Computed values

| Compound | Case | Functional | Result |
|---|---|---|---|
| gas-phase reaction Si(CH3)3(OC(CH3)(CHC(CH3)(O))) → Hacac + Si(CH2)(CH3)2 | Hacac: acetylacetone (enol) | PBE0-D3(BJ) | TS imaginary mode frequency (absolute value) 689 cm⁻¹; d_TS(C-H), breaking bond 1.658 Å; d_TS(Si-O), breaking bond 2.302 Å; O–H distance in the transition state, forming bond 1.102 Å |
| the gas-phase reaction ScEt3 + NH3 → ScEt2(NH2) + C2H6 | - | PBE0-D3(BJ) | transition-state imaginary wavenumber (magnitude) 1310 cm⁻¹; d_TS(N-H), breaking bond 1.311 Å; d_TS(Sc-C), breaking bond 2.369 Å; d(C-H) of the forming bond in the transition state 1.472 Å; d(Sc-N) of the forming bond in the transition state 2.135 Å |
| gas-phase reaction Sn(OMe)4 + H2O → Sn(OH)(OMe)3 + MeOH | - | PBE0-D3(BJ) | transition-state imaginary wavenumber (magnitude) 906 cm⁻¹; d_TS(O-H), breaking bond 1.244 Å; d_TS(Sn-O), breaking bond 2.101 Å; d(O-H) of the forming bond in the transition state 1.177 Å; d(Sn-O) of the forming bond in the transition state 2.150 Å |
| gas-phase reaction SiMe3(NMe2) + HF → SiMe2F(NMe2) + CH4 | - | PBE0-D3(BJ) | transition-state imaginary wavenumber (magnitude) 816 cm⁻¹; d_TS(F-H), breaking bond 1.232 Å; d_TS(Si-C), breaking bond 2.198 Å; d(C-H) of the forming bond in the transition state 1.291 Å; d(Si-F) of the forming bond in the transition state 2.106 Å |